1. RbIn2NpBr6 in R3: DFT-HSE06 calculated band gap 3.54 eV